Relaxed structures from a DFT study of the In vacancy at the In core of the perfect 60° dislocation in InP (F-43m)

They can include metastable forms and reference structures, such as a clean host or a free molecule. Learned potentials proposed many of the starting structures, and made any amorphous part.

The defect in the dipole's cell (In287P288, charge -3), relaxed in r2SCAN:
575
Lattice="19.6787 -20.5315 -0.9592 23.5939 20.5315 0.4259 0 0 16.707" pbc="T T T"
P 25.824 -0.427 -0.329
In 28.208 0.476 -0.214
P 23.951 -3.827 -0.067
In 19.061 -2.97 -0.069
P 16.717 -3.879 0.04
In 26.369 -2.944 -0.049
P 21.719 -7.247 0.123
P 29.091 -7.172 0.135
In 24.128 -6.385 0.091
P 31.556 -3.552 0.103
P 21.499 -17.528 0.216
In 23.956 -16.652 0.206
P 24.13 -14.084 0.226
In 26.577 -13.244 0.229
P 26.642 -10.659 0.191
In 21.773 -9.808 0.202
In 29.077 -9.777 0.215
In 16.906 -6.42 0.209
In 31.513 -6.178 0.195
P 11.423 -0.627 0.239
In 16.748 -16.697 0.292
P 16.929 -14.135 0.347
In 19.321 -13.245 0.27
P 19.375 -10.685 0.264
In 14.607 -9.863 0.404
P 14.551 -7.326 0.411
In 34.148 -2.823 0.431
P 12.234 -10.739 0.541
In 12.065 -3.082 0.455
In 9.826 -6.618 0.646
P 42.125 -0.462 0.58
In 37.255 0.435 0.71
P 7.411 -7.329 0.771
P 9.806 -4.126 0.804
P 37.945 2.94 0.801
In 5.353 -2.929 0.935
P 34.73 -0.33 0.87
In 33.319 3.972 0.937
In 35.817 7.263 0.903
P 31.103 2.825 0.982
P 33.415 6.509 1.006
P 6.032 -0.44 1.143
In 1.297 0.469 1.104
In 31.015 10.68 1.112
In 8.565 0.389 1.166
P 9.207 2.905 1.195
In 28.663 7.361 1.189
P 28.612 9.891 1.214
In 11.794 3.617 1.277
In 26.488 3.862 1.347
P 11.771 6.264 1.254
P 26.311 6.421 1.297
In 14.189 7.223 1.318
P 14.207 9.836 1.255
P 21.486 9.815 1.341
In 16.645 10.685 1.323
In 23.887 10.693 1.308
P 16.726 13.264 1.328
P 23.949 13.253 1.348
In 26.343 14.155 1.302
P 16.86 2.96 1.441
P 19.117 6.392 1.379
In 21.527 7.25 1.366
In 19.171 14.103 1.367
P 19.398 16.661 1.436
P 26.541 16.707 1.399
In 21.849 17.548 1.442
P 14.927 -0.551 1.47
P 24.121 2.967 1.464
In 19.274 3.825 1.469
In 17.273 0.407 1.629
P 22.169 -0.455 1.716
P 29.786 -0.132 1.737
In 24.546 0.428 1.704
P 20.291 -3.843 2.04
In 22.68 -2.978 1.997
P 27.718 -3.749 2.057
In 15.505 -3.004 2.11
In 30.127 -2.647 2.096
P 25.389 -7.223 2.188
In 20.49 -6.395 2.205
In 27.813 -6.318 2.204
In 20.328 -16.658 2.31
P 20.513 -14.098 2.35
In 22.929 -13.223 2.314
P 22.992 -10.657 2.29
P 30.278 -10.709 2.314
In 25.415 -9.794 2.271
P 18.11 -7.277 2.297
P 32.731 -7.145 2.3
P 17.914 -17.569 2.36
In 15.763 -13.259 2.444
In 18.176 -9.828 2.356
P 15.797 -10.711 2.479
In 13.359 -6.486 2.513
In 35.202 -6.36 2.451
P 13.225 -3.962 2.52
P 35.39 -3.796 2.493
In 11.037 -9.928 2.642
In 37.895 -2.983 2.57
P 11.014 -7.413 2.714
P 38.553 -0.481 2.686
In 40.987 0.431 2.668
In 6.284 -6.441 2.877
In 8.774 -3.174 2.921
In 36.828 3.863 2.895
P 6.372 -3.902 3.005
P 34.446 3.087 3.014
In 30.014 3.89 3.017
P 36.978 6.409 2.975
In 33.543 0.64 3.078
In 32.227 7.336 3.098
P 2.434 -0.419 3.192
In 4.903 0.469 3.227
P 29.865 6.452 3.205
P 32.21 9.863 3.178
P 9.522 -0.729 3.287
P 5.468 3.001 3.252
In 7.981 3.805 3.278
P 8.1 6.391 3.281
In 10.566 7.204 3.329
In 27.446 10.728 3.317
In 13.005 10.773 3.327
In 13.56 0.262 3.434
P 13.137 2.846 3.388
P 27.677 2.977 3.418
P 15.451 6.376 3.422
In 25.126 7.273 3.388
P 17.861 9.815 3.418
P 25.067 9.831 3.389
In 20.283 10.672 3.431
P 27.478 13.27 3.38
In 22.777 14.119 3.445
In 15.558 3.788 3.498
In 22.917 3.838 3.538
P 22.738 6.398 3.457
In 17.878 7.239 3.458
P 20.361 13.238 3.455
P 23.004 16.676 3.524
In 25.422 17.596 3.498
In 28.186 0.43 3.602
P 20.525 2.972 3.576
P 18.553 -0.45 3.762
P 25.807 -0.449 3.801
In 20.934 0.429 3.773
P 23.95 -3.833 4.11
In 19.062 -2.968 4.107
In 26.37 -2.959 4.102
P 16.718 -3.876 4.217
P 31.619 -3.526 4.229
P 21.717 -7.248 4.299
P 29.106 -7.161 4.305
In 24.126 -6.389 4.262
P 21.503 -17.527 4.391
In 23.959 -16.65 4.382
P 24.133 -14.081 4.401
In 19.326 -13.241 4.443
In 26.58 -13.241 4.404
P 19.375 -10.682 4.44
P 26.647 -10.655 4.365
In 21.774 -9.808 4.376
In 29.082 -9.767 4.387
In 16.909 -6.416 4.385
In 31.533 -6.152 4.358
P 11.421 -0.63 4.415
In 16.759 -16.687 4.453
P 16.935 -14.129 4.519
In 14.616 -9.852 4.578
P 14.554 -7.318 4.588
In 12.063 -3.085 4.63
In 34.25 -2.815 4.586
P 12.241 -10.714 4.716
In 9.824 -6.623 4.82
P 42.124 -0.454 4.759
In 37.48 0.411 4.807
P 7.409 -7.338 4.945
P 35.086 -0.391 4.898
P 9.804 -4.13 4.979
P 37.97 2.948 4.954
In 5.352 -2.928 5.112
In 33.415 4.066 5.119
In 35.836 7.294 5.073
In 31.587 0.731 5.239
P 31.053 3.228 5.224
P 33.425 6.581 5.185
P 6.031 -0.439 5.321
In 8.565 0.39 5.343
In 1.297 0.471 5.283
In 28.692 7.296 5.305
In 31.013 10.67 5.28
P 9.207 2.905 5.371
P 11.771 6.264 5.43
P 14.207 9.837 5.431
P 28.623 9.841 5.372
In 11.794 3.618 5.454
In 26.498 3.856 5.482
P 26.321 6.411 5.466
In 14.189 7.224 5.494
In 21.527 7.251 5.542
P 21.485 9.816 5.519
In 16.645 10.686 5.5
In 23.886 10.693 5.483
P 16.723 13.265 5.504
P 23.948 13.254 5.526
In 19.167 14.106 5.547
In 26.342 14.158 5.479
P 14.926 -0.549 5.647
P 16.861 2.961 5.618
P 24.133 2.966 5.633
In 19.275 3.826 5.646
P 19.117 6.393 5.556
P 19.396 16.665 5.615
P 26.539 16.71 5.577
In 21.847 17.557 5.619
P 29.385 -0.392 5.799
In 17.272 0.409 5.807
P 22.196 -0.447 5.891
In 24.583 0.431 5.861
P 20.295 -3.839 6.216
P 27.708 -3.78 6.229
In 22.682 -2.974 6.17
In 30.16 -2.823 6.239
In 15.506 -3.001 6.286
In 25.415 -9.8 6.446
P 25.384 -7.23 6.362
In 20.493 -6.391 6.381
In 27.811 -6.346 6.374
P 17.92 -17.562 6.529
In 20.334 -16.656 6.485
P 20.515 -14.096 6.525
In 22.931 -13.223 6.49
P 22.992 -10.657 6.466
P 30.277 -10.709 6.489
In 18.182 -9.822 6.533
P 18.114 -7.272 6.473
P 32.732 -7.145 6.471
In 15.779 -13.248 6.618
In 35.204 -6.37 6.635
P 15.803 -10.702 6.654
In 13.361 -6.481 6.689
P 13.226 -3.957 6.697
P 35.4 -3.807 6.686
In 11.043 -9.916 6.821
In 37.899 -2.975 6.75
P 11.015 -7.403 6.892
P 38.599 -0.483 6.896
In 41.02 0.434 6.874
In 33.805 0.588 6.96
In 6.284 -6.444 7.051
In 8.774 -3.175 7.096
In 36.873 3.883 7.051
P 36.994 6.426 7.143
P 6.372 -3.905 7.18
P 34.503 3.089 7.175
In 29.93 4.01 7.328
In 32.242 7.365 7.288
P 2.432 -0.416 7.373
In 4.901 0.47 7.405
P 5.468 3.001 7.429
P 29.858 6.539 7.417
P 32.213 9.887 7.36
P 9.521 -0.729 7.464
In 7.981 3.806 7.455
P 8.1 6.392 7.457
In 10.566 7.205 7.505
In 27.454 10.71 7.47
In 13.005 10.771 7.503
P 27.481 13.257 7.547
In 13.56 0.264 7.611
P 13.137 2.848 7.565
P 27.643 3.009 7.613
P 15.451 6.377 7.599
P 22.743 6.397 7.631
In 17.878 7.24 7.636
In 25.132 7.268 7.557
P 17.86 9.816 7.595
P 25.071 9.826 7.562
In 20.282 10.673 7.608
P 20.36 13.239 7.633
In 22.775 14.121 7.622
In 15.559 3.789 7.675
In 22.923 3.838 7.708
P 23.002 16.68 7.701
In 25.42 17.599 7.676
In 28.182 0.506 7.847
P 20.531 2.973 7.751
P 18.56 -0.447 7.936
In 20.943 0.429 7.944
P 25.826 -0.444 7.986
P 23.954 -3.829 8.284
In 19.063 -2.966 8.284
In 26.375 -2.962 8.276
In 24.13 -6.388 8.437
P 16.72 -3.874 8.393
P 31.592 -3.548 8.424
P 26.644 -10.659 8.543
P 21.72 -7.245 8.475
P 29.099 -7.173 8.483
In 31.528 -6.188 8.536
P 21.504 -17.525 8.569
In 16.775 -16.685 8.626
In 23.96 -16.65 8.561
P 24.132 -14.082 8.579
In 19.331 -13.239 8.619
In 26.579 -13.244 8.582
P 19.378 -10.68 8.616
In 21.777 -9.806 8.553
In 29.081 -9.78 8.565
In 16.91 -6.414 8.561
P 11.419 -0.627 8.593
P 16.939 -14.126 8.695
In 14.618 -9.85 8.754
P 14.555 -7.317 8.764
In 12.064 -3.081 8.807
In 34.218 -2.854 8.759
P 12.242 -10.714 8.893
In 9.826 -6.617 8.999
P 42.14 -0.459 8.961
P 34.971 -0.377 9.018
In 37.429 0.432 8.954
P 7.41 -7.328 9.124
P 37.979 2.957 9.125
P 9.805 -4.126 9.157
In 35.845 7.294 9.244
In 5.351 -2.929 9.288
In 33.448 4.053 9.269
P 31.072 3.238 9.445
P 33.433 6.569 9.36
P 6.025 -0.439 9.501
In 8.56 0.389 9.52
In 1.307 0.472 9.473
P 9.205 2.905 9.549
In 28.666 7.349 9.511
In 31.015 10.682 9.464
In 11.792 3.617 9.631
P 11.77 6.264 9.606
P 14.206 9.836 9.607
P 28.615 9.88 9.558
In 26.344 14.153 9.647
In 26.47 3.864 9.702
P 19.119 6.394 9.733
P 26.314 6.418 9.65
In 14.188 7.223 9.671
In 21.53 7.251 9.718
P 21.487 9.816 9.695
In 16.646 10.682 9.68
In 23.889 10.692 9.657
P 16.726 13.26 9.686
P 23.949 13.253 9.701
In 19.169 14.105 9.727
P 14.931 -0.547 9.823
P 16.865 2.962 9.794
P 24.117 2.961 9.816
In 19.28 3.827 9.822
P 19.398 16.664 9.797
P 26.538 16.707 9.751
In 21.849 17.554 9.799
P 29.323 -0.408 10.047
In 17.278 0.41 9.983
In 24.576 0.428 10.042
P 22.194 -0.451 10.067
In 31.438 0.872 10.243
In 22.684 -2.977 10.348
P 20.296 -3.839 10.392
P 27.694 -3.786 10.412
In 30.144 -2.863 10.449
P 25.381 -7.231 10.541
In 15.507 -2.999 10.463
P 22.991 -10.658 10.643
In 25.414 -9.803 10.624
P 18.115 -7.27 10.65
In 20.495 -6.39 10.558
In 27.808 -6.356 10.554
P 17.917 -17.567 10.707
In 20.332 -16.657 10.663
P 20.514 -14.097 10.703
In 22.93 -13.224 10.668
P 30.276 -10.712 10.669
In 18.185 -9.819 10.709
P 32.73 -7.148 10.655
In 15.789 -13.241 10.796
P 15.806 -10.697 10.831
In 35.203 -6.37 10.81
In 13.363 -6.479 10.867
P 13.227 -3.956 10.874
P 35.39 -3.798 10.864
In 37.898 -2.978 10.928
In 11.046 -9.915 10.999
In 40.977 0.434 11.043
P 11.017 -7.402 11.069
P 38.528 -0.468 11.061
In 6.285 -6.439 11.23
In 34.014 0.668 11.168
In 36.92 3.906 11.232
In 8.775 -3.173 11.274
P 37.002 6.442 11.322
P 6.373 -3.901 11.357
P 34.533 3.159 11.359
In 32.254 7.363 11.469
P 32.217 9.885 11.536
P 9.523 -0.728 11.639
P 2.427 -0.418 11.565
In 4.898 0.469 11.589
P 5.465 3.001 11.609
In 7.978 3.804 11.633
In 29.92 4.058 11.559
P 8.099 6.39 11.635
P 29.855 6.575 11.6
P 13.138 2.848 11.741
In 10.566 7.202 11.683
In 25.124 7.272 11.745
P 25.068 9.829 11.739
In 27.445 10.731 11.658
In 13.005 10.766 11.681
P 27.479 13.272 11.726
In 13.562 0.264 11.786
P 27.646 3.014 11.808
P 15.452 6.377 11.775
P 22.739 6.395 11.809
In 17.879 7.24 11.813
P 17.862 9.817 11.775
In 20.284 10.674 11.785
P 20.361 13.24 11.813
In 22.777 14.121 11.8
P 20.53 2.971 11.93
In 15.559 3.789 11.85
In 22.921 3.836 11.9
P 23.001 16.679 11.883
In 25.421 17.595 11.853
P 18.563 -0.447 12.114
In 20.948 0.428 12.126
In 28.125 0.507 12.134
P 25.788 -0.455 12.181
P 23.949 -3.832 12.464
In 19.064 -2.966 12.461
In 26.369 -2.969 12.472
In 24.126 -6.39 12.618
P 16.72 -3.874 12.57
P 31.579 -3.552 12.616
In 23.951 -16.653 12.74
P 26.641 -10.66 12.721
In 21.776 -9.807 12.731
In 29.079 -9.782 12.745
P 21.718 -7.246 12.653
P 29.093 -7.175 12.665
In 16.911 -6.414 12.739
In 31.523 -6.195 12.722
P 21.491 -17.529 12.751
In 16.781 -16.686 12.807
P 24.128 -14.085 12.757
In 19.33 -13.24 12.798
In 26.576 -13.246 12.759
P 19.377 -10.68 12.794
P 11.422 -0.627 12.767
P 16.939 -14.127 12.875
In 14.618 -9.851 12.932
P 14.555 -7.317 12.941
In 34.202 -2.87 12.947
In 12.065 -3.081 12.984
P 12.243 -10.715 13.071
P 42.082 -0.447 13.147
In 9.827 -6.618 13.177
In 37.415 0.43 13.166
P 7.411 -7.33 13.3
P 9.806 -4.126 13.334
P 34.947 -0.393 13.253
P 37.984 2.953 13.309
In 35.842 7.292 13.428
In 5.354 -2.929 13.465
In 33.429 4.044 13.482
P 33.432 6.565 13.544
In 31.016 10.679 13.643
P 6.036 -0.441 13.676
In 8.568 0.39 13.697
In 1.271 0.469 13.652
P 9.208 2.906 13.725
P 31.055 3.251 13.652
In 28.654 7.359 13.703
P 28.612 9.89 13.736
In 11.795 3.618 13.807
P 11.772 6.265 13.784
P 26.31 6.417 13.83
In 14.19 7.223 13.848
P 14.207 9.837 13.786
In 23.887 10.692 13.835
In 26.344 14.156 13.829
In 26.493 3.863 13.925
P 19.118 6.391 13.909
In 21.527 7.249 13.896
P 21.487 9.814 13.87
In 16.645 10.69 13.858
P 16.72 13.273 13.868
P 23.951 13.252 13.877
In 19.167 14.111 13.905
P 26.542 16.707 13.927
P 14.928 -0.55 13.998
P 16.861 2.96 13.97
P 24.129 2.967 14
In 19.275 3.825 13.999
P 19.387 16.674 13.982
In 21.841 17.557 13.979
In 17.274 0.408 14.157
P 22.197 -0.445 14.252
P 29.301 -0.387 14.294
In 24.583 0.436 14.258
In 22.682 -2.972 14.529
P 20.295 -3.838 14.569
P 27.695 -3.777 14.598
In 15.507 -3.001 14.64
P 25.38 -7.23 14.719
In 20.494 -6.39 14.736
In 27.805 -6.347 14.737
In 30.145 -2.835 14.652
In 31.356 0.951 14.687
In 20.317 -16.662 14.846
In 22.925 -13.227 14.846
P 22.989 -10.66 14.821
P 30.276 -10.711 14.847
In 25.412 -9.802 14.802
P 18.114 -7.271 14.828
P 32.726 -7.145 14.839
P 17.897 -17.571 14.899
P 20.508 -14.1 14.882
In 18.184 -9.82 14.888
In 15.786 -13.241 14.975
P 15.804 -10.698 15.01
In 13.363 -6.48 15.044
In 35.195 -6.355 14.995
P 13.227 -3.957 15.051
P 35.368 -3.779 15.065
In 37.878 -2.97 15.115
In 11.048 -9.916 15.178
P 11.018 -7.403 15.247
In 40.918 0.433 15.245
P 38.444 -0.45 15.305
In 6.285 -6.441 15.407
In 33.966 0.682 15.406
In 36.923 3.907 15.417
P 6.374 -3.903 15.534
In 8.776 -3.173 15.451
P 34.548 3.156 15.545
P 37.001 6.441 15.503
P 2.434 -0.421 15.723
In 32.25 7.365 15.656
P 32.22 9.887 15.714
P 9.524 -0.728 15.817
In 4.903 0.469 15.756
P 5.467 3 15.783
In 7.98 3.805 15.809
In 29.985 4.09 15.847
P 8.1 6.391 15.812
P 29.848 6.601 15.782
In 27.445 10.729 15.842
P 13.138 2.847 15.918
In 10.566 7.203 15.86
In 25.124 7.276 15.925
P 17.862 9.815 15.948
P 25.066 9.832 15.917
In 13.005 10.769 15.859
P 27.479 13.271 15.906
In 13.562 0.263 15.963
P 27.693 2.997 15.991
In 15.558 3.788 16.028
P 15.451 6.376 15.953
P 22.738 6.396 15.986
In 17.879 7.239 15.988
In 20.285 10.671 15.96
P 20.364 13.236 15.984
In 22.779 14.117 15.973
In 25.424 17.593 16.028
P 20.523 2.971 16.105
In 22.915 3.837 16.076
P 23.006 16.675 16.052
P 18.551 -0.452 16.289
In 20.931 0.427 16.299
